Simulation summary

When an ordered monolayer of the thiol C6H6S (R-SH → RS* + H*, R = phenyl, H* on a surface anion) on bare rutile GeO2(110) (3.74 molecules per nm², 2 per cell) is calculated with rev-vdW-DF2 (remark: this kind of calculation missed its lab check; sensitive to the slab's thickness; such changes were mostly too negative), the work function shift ΔΦ on coating (vacuum-level step, excluding band bending) is -1.90 eV.
We ran DLPNO-CCSD(T)/CBS//B3LYP-D4 plus ωB97M-V/SMD solvation on the aqueous cleavage of the Si-C bond of SiF3-CH=CH2 (a cluster model of a low-k film, as made or after a plasma) by F⁻ (3 further explicit waters, etchant at 1 mol/L, associative path) (remark: this method missed its lab check; no saddle was found, so a constrained structure stands in for it; in ωB97M-V/SMD it lies below a neighboring minimum, so is no barrier from that side) and found that its first transition-state free energy referenced to the reactants at infinite separation (silicon–fluorine bond formation, 25 °C) is 31.3 kJ/mol.
We ran RPBE//r²SCAN+rVV10 on the etch step CH2F2(g) → CH2 (on 2 O) + 2 F (each on 1 Ti), with the surface's Ti-O and Ti-O parted (CH2F2 breaking its C-F bond) on bare anatase TiO₂(001) (1.28 nm² cell) (remark: not checked against measurements; the surface is metastable, as it has a lower form) and found that its barrier height measured from the adsorbed state is 0.59 eV, its saddle-point energy relative to the separated reactants is 0.77 eV, its reverse reaction barrier is 4.26 eV and its overall activation energy, taken as the largest climb from any state to a later one is 0.77 eV.
When a Be atom occupying a Ga lattice site next to a P atom occupying a N lattice site in GaN (gallium nitride) (charge 0, Cs symmetry, atom: the defect's Be, with 3 N and 1 P as neighbours) is calculated with r2SCAN, the Einstein wavenumber ν̃_E in the stiffest direction with the remaining atoms held fixed is 594 cm⁻¹, the Einstein wavenumber along the intermediate principal axis (all other atoms fixed) is 583 cm⁻¹ and the ν̃_E (softest axis, all other atoms fixed) is 547 cm⁻¹.
We ran DD-PBE0 on HSE06 geometries on F on O's site next to F on O's site in α-Al2O3 (R-3c) (charge +1, spin 1/2, about C2 symmetry, nucleus: O with 4 Al at 1.80 to 1.99 Å, 1.8 Å from the atom with the most spin, mean of 2 alike, the higher in isotropic coupling's size of 2 such) (remark: this charge is never the stable one) and found that its isotropic ¹⁷O HFCC is -11.8 MHz, its A_dip(¹⁷O) (A∥ = A_iso + 2A_dip) is -1.12 MHz, its quadrupolar coupling constant χ of oxygen-17 is 2.63 MHz and its Voronoi atomic spin population ρ is 0.006 electrons.
When an In atom (bonded to 5 O and 1 H; to 6 O without the defect; 1.87 Å from the defect) at interstitial H (charge -1; as H on metal; nearest metals Ga at 1.8 Å, In at 1.9 Å, Ga at 2.2 Å, Ga at 3.2 Å and Ga at 3.3 Å) in amorphous In-Ga-Zn oxide (In:Ga:Zn = 1:4:1) is calculated with LAK on r²SCAN geometries (remark: such values missed their lab check, which had only other elements; a learned potential made the glass; usually not the lowest form at this charge; includes a lasting rearrangement of the glass), the C_Q (e²qQ/h) of ¹¹⁵In is -158 MHz.
We ran HSE06 on a Ti atom occupying a Hf lattice site next to a native O interstitial in o-hafnium oxide (No. 29) (charge +1, spin 1/2, about C1 symmetry, nucleus: O with 3 Hf at 2.06 to 2.14 Å, 2.59 Å from the atom with the most spin) (remark: this charge is never the stable one; the electron may be partly the host's own) and found that its net p-electron spin within the atom's projector augmented-wave sphere is 0.018 electrons.
We ran optB88-vdW//rev-vdW-DF2 on CH₃CH(CH₃)CH₃ adsorbed on η2-CuAl(001) terminated by Al and Cu (axes b < c < a) (remark: the same calculation in rev-vdW-DF2 missed its lab check) and found that its ΔE_ads (negative for stable adsorption) is -0.48 eV and its ΔEf [CH₄(g)/H₂(g) reference] is 1.42 eV.
When an O atom (bonded to 1 In and 3 Zn; 3.66 Å from the defect) at interstitial H (charge -1; as a hydroxyl; nearest metals Zn at 2.6 Å, In at 2.7 Å, Ga at 2.8 Å, Zn at 2.8 Å and In at 2.8 Å) in a-InGaZnO (In:Ga:Zn = 5:1:6) is calculated with r2SCAN (remark: not checked against measurements; a learned potential made the glass; it may ionize in a larger cell; metals trap two of the electrons, and in HSE06 such forms are almost never as stable as charge +1; without the cell's charged background, about 0.2 eV higher per unit of positive charge; with the core hole its sign may differ), the initial-state ΔBE(O 1s) vs. the O mean in the defect-free film is -0.17 eV and the ΔEB(O 1s, initial state) with respect to the same site in the defect-free cell is 0.06 eV.
When a Si atom (in C3H9Si; bonded to 3 C, and to Al of the surface) of the adsorbed product of the step SiHMe3 → SiMe3* + H* on bare Al(111) (coverage 0.91 per nm²) is calculated with PBEsol ΔSCF on r²SCAN+rVV10 geometries (remark: not checked against measurements; the product may have lower forms), the core-level Si 2p3/2 binding-energy shift (relative to Si bonded to H and 3 C in gaseous SiHMe3, after adding the adsorbate-free surface's work function) is -2.44 eV.
We ran HISS on V_C near the interface of Al₂O₃ on the 4H polytype of SiC, (0001) face (1.4 Å into the 4H-SiC from interface 1, the Si face, (0001), of 4H-SiC against Al2O3, at a site bonded to 4 Si) (remark: one site in one model; the defect moves or rebonds away from this site; not converged with the cell's size; the same calculation in HSE06 missed its lab check) and found that its Et − Ev (+4/+2), 4H-SiC is 0.60 eV.
We ran ωB97M-V/SMD//B3LYP-D4 with no outer waters on aqueous [Cu(C8H4O4)(H2O)5] (octahedral, doublet, ligand bound by 1 carboxyl O; ligand, in any protonation state: phthalate) and found that its Wiberg bond order of the Cu–O(carboxyl) bond is 0.24, its Cu–Ow Wiberg bond index (min) is 0.07 and its largest Wiberg index between copper and any aqua ligand is 0.18.
We ran r2SCAN on a Ga atom (bonded to 4 O; 3.79 Å from the defect) at an O vacancy holding one H (charge -1; as H on metal; the missing O was bonded to 2 Ga and 1 Zn; nearest metals Zn at 1.7 Å, Ga at 1.9 Å, Zn at 2.5 Å, Zn at 3.0 Å and Ga at 3.1 Å) in amorphous Ga-Zn oxide (Ga:Zn = 1:1) (remark: such values missed their lab check; a learned potential made the glass; metals trap two of the electrons; includes a lasting rearrangement of the glass; the sign means little, as η is near 1) and found that its C_Q(⁷¹Ga) is -18.2 MHz and its EFG asymmetry parameter η is 1.
We ran r2SCAN on a pair of substitutional manganese (replacing ruthenium) and interstitial carbon atoms in Ru (ruthenium) (No. 194) (96-site supercell) and found that its Mn–C distance in the lowest-energy configuration found is 1.97 Å.
We ran RPBE//rev-vdW-DF2 on CO₂ on CO-precovered Ir(111) (7.8 CO/nm²) (1.03 nm² cell) (remark: the same calculation in rev-vdW-DF2 missed its lab check on clean surfaces) and found that its ΔE_ads (negative for stable adsorption) is 0.19 eV and its adsorption energy penalty vs. the clean surface (positive = weaker binding) is 0.09 eV.
We ran PBEsol on migration of the Ga interstitial in InP (indium phosphide) (path: the lowest for long-range travel, charge +3) (remark: the same calculation in r2SCAN missed its lab check) and found that its pressure derivative of the migration barrier, dE_m/dP is 9.4 Å³, its lowest slope of migration energy vs. tensile biaxial strain in the (001) plane among hop orientations is -55 meV/%, its strain derivative of the migration barrier for biaxial strain in the (001) plane (tensile positive), maximum over orientations is 6 meV/%, its smallest signed change in migration barrier per unit tensile strain over all orientations, uniaxial stress along [110] is -27 meV/% and its max. dE_m/dε over orientations (uniaxial stress ∥ [110], tensile ε > 0) is 21 meV/%.